DFT results

[r2SCAN+rVV10] free-standing (100) slab of polar orthorhombic (Pca21) ZrO₂ with 6 cation layers, polar c axis, +1.5% in-plane biaxial strain, unpassivated (remark: not checked against measurements; it may have no barrier to the lower form; only metastable): γ_surf (mean of both faces, relative to the equally strained crystal) = 1.74 J/m^2, relative energy (unstrained monoclinic P21/c bulk taken as zero) = 535.6 meV per cation, ΔE above the lowest-energy configuration found for the same film = 36 meV per cation, magnitude of the vacuum-level step across the film = 0.00 eV
[PBEsol on r2SCAN+rVV10 geometries] free-standing (100) slab of monoclinic (P21/c) HfO₂ with 6 cation layers, H₂O coverage of 1 per 27 Å² on each side (remark: the same calculation in r2SCAN+rVV10 missed its lab check): γ_surf (mean of both faces, relative to the crystal and free H2O at 0 K) = 0.71 J/m^2, binding energy per adsorbed H₂O relative to the pristine film (negative for favorable binding) = -1.875 eV
[r2SCAN+rVV10] free-standing (110) slab of polar orthorhombic (Pca21) Hf₀.₅Zr₀.₅O₂ with 4 cation layers, spontaneous polarization along c, Hf/Zr/Hf/Zr plane sequence, bare slab (remark: not checked against measurements): γ_surf (mean of both faces) = 1.88 J/m^2, total energy relative to the bulk m-phase (P21/c) = 1118.0 meV per cation, E(parent bulk) − E(monoclinic P21/c bulk) = 39.3 meV per cation, magnitude of the vacuum-level step across the film = 0.00 eV